Simulation summary

Crystal & Symmetry & Case & Theory & Remark & Result \\
\hline
ordered Hf$_{0.5}$Zr$_{0.5}$O$_2$ & Pc, #7 & substitutional titanium impurity at the hafnium site paired with a substitutional strontium impurity at the hafnium site, ordered alloy, ground-state structure in each charge state & HSE06 & the pair may not be bound; the supercell may bias an open shell's anisotropy; not checked against measurements & slope of the formation energy with tensile biaxial strain in the (001) plane (charge -3, Fermi level at the valence band top) -244 meV/%; slope of the formation energy with tensile strain under uniaxial stress along [100] (charge -3, Fermi level at the valence band top) -29 meV/% \\
monoclinic HfO$_2$ & P2$_1$/c, #14 & missing oxygen atom paired with a substitutional sulfur impurity at the oxygen site, lowest-energy configuration for each charge state & HSE06 & the supercell may bias an open shell's anisotropy; not checked against measurements & slope of the formation energy with tensile biaxial strain in the (001) plane (charge +1, Fermi level at the valence band top) -189 meV/%; slope of the formation energy with tensile strain under uniaxial stress along [100] (charge +1, Fermi level at the valence band top) -17 meV/% \\
monoclinic Ga$_2$O$_3$ & - & substitutional iridium impurity at the gallium site, lowest-energy configuration for each charge state & HSE06 & the supercell may bias an open shell's anisotropy; not checked against measurements & slope of the formation energy with tensile biaxial strain in the (001) plane (charge +1, Fermi level at the valence band top) -47 meV/%; slope of the formation energy with tensile strain under uniaxial stress along [100] (charge +1, Fermi level at the valence band top) 5 meV/% \\
bixbyite In2O3 & Ia-3 & N on O's site next to Sn on In's site, in its lowest form at each charge & HSE06 & the supercell may bias an open shell's anisotropy; not checked against measurements & slope of the formation energy with tensile biaxial strain in the (001) plane (charge +1, Fermi level at the valence band top, minimum over orientations) -21 meV/%; slope of the formation energy with tensile biaxial strain in the (001) plane (charge +1, Fermi level at the valence band top, maximum over orientations) 26 meV/%; slope of the formation energy with tensile strain under uniaxial stress along [110] (charge +1, Fermi level at the valence band top, minimum over orientations) -13 meV/%; slope of the formation energy with tensile strain under uniaxial stress along [110] (charge +1, Fermi level at the valence band top, maximum over orientations) 19 meV/% \\